Calculations on an In atom (bonded to 6 O at 2.14 to 2.30 Å) in amorphous In-Ga-Zn-O (In:Ga:Zn = 5:1:6) (defect-free, quenched sample 2) with r2SCAN (remark: such values missed their lab check, which had only other elements; a learned potential made the glass) yield a QCC C_Q for In-115 of 95 MHz and a η_Q of 0.88.